Simulation summary

BaCuSb2 (barium copper antimonide) [P4/nmm, no. 129] | r2SCAN+rVV10 | mean Bader basin volume (Ba) 27.6 Å³ | mean Bader basin volume (Cu) 15.7 Å³ | mean Bader basin volume (Sb) 35.4 Å³
BaLaAuS3 (barium lanthanum gold sulfide) [Pnma, no. 62] | r2SCAN+rVV10 | mean Bader basin volume (Ba) 25.2 Å³ | mean Bader basin volume (La) 20.9 Å³ | mean Bader basin volume (Au) 22.9 Å³ | mean Bader basin volume (S) 26.9 Å³
CuGeSiP3 [Cm, no. 8] | DFT (r2SCAN) | mean Bader basin volume (Cu) 14.0 Å³ | mean Bader basin volume (Ge) 16.4 Å³ | mean Bader basin volume (Si) 9.3 Å³ | mean Bader basin volume (P) 23.7 Å³
intermetallic Rh4PdPt4 [I4/mmm, no. 139] | DFT (r2SCAN) | mean Bader basin volume (Rh) 13.8 Å³ | mean Bader basin volume (Pd) 13.8 Å³ | mean Bader basin volume (Pt) 15.8 Å³
Fe3AsN [I4/mcm, no. 140] | DFT (r2SCAN) | mean Bader basin volume (Fe) 10.3 Å³ | mean Bader basin volume (As) 18.7 Å³ | mean Bader basin volume (N) 9.9 Å³
Li3YBi2Se6 (lithium yttrium bismuth selenide) [C2/m, no. 12] | DFT (r2SCAN) | mean Bader basin volume (Li) 4.2 Å³ | mean Bader basin volume (Y) 15.3 Å³ | mean Bader basin volume (Bi) 22.9 Å³ | mean Bader basin volume (Se) 35.8 Å³
Rb2AgSrI5 (rubidium silver strontium iodide) [Cmc21, no. 36] | r2SCAN+rVV10 | mean Bader basin volume (Rb) 29.4 Å³ | mean Bader basin volume (Ag) 25.1 Å³ | mean Bader basin volume (Sr) 20.4 Å³ | mean Bader basin volume (I) 53.0 Å³
intermetallic Zr6Pd5Zn [P-1, no. 2] | DFT (r2SCAN) | mean Bader basin volume (Zr) 15.3 Å³ | mean Bader basin volume (Pd) 22.7 Å³ | mean Bader basin volume (Zn) 19.0 Å³